Calculated properties

We ran r2SCAN+rVV10 on C14H16N2NiO6 [P21/c] and found that its average N Bader charge is -1.33 e, its average H Bader charge is 0.22 e, its average Ni Bader charge is 1.34 e, its average C Bader charge is 0.38 e and its average O Bader charge is -1.27 e.